Within DFT (r2SCAN), CrRh5Pt2 (I4/mmm) (remark: metallic, and in good metals electrons carry most of the heat) is found to have a B/G of 1.82, a P-wave velocity VP of 5.56 km/s, a vt of 3.13 km/s, a vm of 3.48 km/s, a Debye temperature θD of 430 K and a κL,min of 1.1 W/m-K.

A15 V3Pd (Pm-3n) was studied in DFT (r2SCAN) (remark: metallic, and in good metals electrons carry most of the heat), where its B/G equals 2.01, its P-wave velocity VP equals 6.27 km/s, its vt equals 3.43 km/s, its vm equals 3.83 km/s, its Debye temperature θD equals 475 K and its κL,min equals 1.3 W/m-K.

YMnRuC2 (I-4m2) was studied in DFT (r2SCAN) (remark: metallic, and in good metals electrons carry most of the heat), where its B/G equals 3.04, its P-wave velocity VP equals 5.68 km/s, its vt equals 2.72 km/s, its vm equals 3.06 km/s, its Debye temperature θD equals 389 K and its κL,min equals 1.1 W/m-K.

C5H2N4 (Pca21) was studied in r2SCAN+rVV10, where its B/G equals 2.48, its P-wave velocity VP equals 4.40 km/s, its vt equals 2.25 km/s, its vm equals 2.52 km/s, its Debye temperature θD equals 331 K and its κL,min equals 0.96 W/m-K.

Within DFT (r2SCAN), Sc3MnPd2 (Pmmm) (remark: metallic, and in good metals electrons carry most of the heat) is found to have a B/G of 2.31, a P-wave velocity VP of 4.93 km/s, a vt of 2.58 km/s, a vm of 2.89 km/s, a Debye temperature θD of 327 K and a κL,min of 0.81 W/m-K.

K3AuO (Pm-3m) was studied in r2SCAN+rVV10, where its B/G equals 1.72, its P-wave velocity VP equals 3.25 km/s, its vt equals 1.86 km/s, its vm equals 2.07 km/s, its Debye temperature θD equals 203 K and its κL,min equals 0.42 W/m-K.

EuSi (Cmcm) was studied in DFT (r2SCAN) (remark: metallic, and in good metals electrons carry most of the heat), where its B/G equals 1.44, its P-wave velocity VP equals 4.18 km/s, its vt equals 2.51 km/s, its vm equals 2.77 km/s, its Debye temperature θD equals 283 K and its κL,min equals 0.60 W/m-K.

Zr2Ru5SiB2 (P4/mbm) was studied in DFT (r2SCAN) (remark: metallic, and in good metals electrons carry most of the heat), where its B/G equals 1.93, its P-wave velocity VP equals 6.86 km/s, its vt equals 3.80 km/s, its vm equals 4.24 km/s, its Debye temperature θD equals 536 K and its κL,min equals 1.5 W/m-K.

ordered AgAlTe1.5S0.5 (C2) was studied in r2SCAN+rVV10, where its B/G equals 3.02, its P-wave velocity VP equals 3.81 km/s, its vt equals 1.82 km/s, its vm equals 2.05 km/s, its Debye temperature θD equals 202 K and its κL,min equals 0.45 W/m-K.

Ca2Sc2Sn2O (I4/mmm) was studied in DFT (r2SCAN) (remark: metallic, and in good metals electrons carry most of the heat), where its B/G equals 1.49, its P-wave velocity VP equals 5.30 km/s, its vt equals 3.15 km/s, its vm equals 3.49 km/s, its Debye temperature θD equals 365 K and its κL,min equals 0.80 W/m-K.

Within DFT (r2SCAN), Sc2Hf3Zr2 (C2/m) (remark: metallic, and in good metals electrons carry most of the heat) is found to have a B/G of 1.69, a P-wave velocity VP of 4.34 km/s, a vt of 2.49 km/s, a vm of 2.77 km/s, a Debye temperature θD of 290 K and a κL,min of 0.64 W/m-K.

Y2ScPd3 (P-3m1) was studied in DFT (r2SCAN) (remark: metallic, and in good metals electrons carry most of the heat), where its B/G equals 3.32, its P-wave velocity VP equals 4.38 km/s, its vt equals 2.03 km/s, its vm equals 2.29 km/s, its Debye temperature θD equals 249 K and its κL,min equals 0.63 W/m-K.

EuRu2Ge2 (I4/mmm) was studied in DFT (r2SCAN) (remark: metallic, and in good metals electrons carry most of the heat), where its B/G equals 1.78, its P-wave velocity VP equals 4.57 km/s, its vt equals 2.59 km/s, its vm equals 2.88 km/s, its Debye temperature θD equals 324 K and its κL,min equals 0.78 W/m-K. Measurements on it find a Debye temperature of 180 K (in the basal plane, from anisotropic recoil-free fraction, Eu-151 Moessbauer).

Within DFT (r2SCAN), Pd7InAs2 (I4/mmm) (remark: metallic, and in good metals electrons carry most of the heat) is found to have a B/G of 3.70, a P-wave velocity VP of 4.52 km/s, a vt of 2.02 km/s, a vm of 2.28 km/s, a Debye temperature θD of 267 K and a κL,min of 0.74 W/m-K.

LiGaCl3 (Pnma) was studied in DFT (r2SCAN), where its B/G equals 1.93, its P-wave velocity VP equals 3.61 km/s, its vt equals 2.00 km/s, its vm equals 2.23 km/s, its Debye temperature θD equals 235 K and its κL,min equals 0.53 W/m-K.

Cu3Ag2 (P4/nmm) was studied in DFT (r2SCAN) (remark: metallic, and in good metals electrons carry most of the heat), where its B/G equals 3.89, its P-wave velocity VP equals 4.20 km/s, its vt equals 1.84 km/s, its vm equals 2.07 km/s, its Debye temperature θD equals 257 K and its κL,min equals 0.76 W/m-K.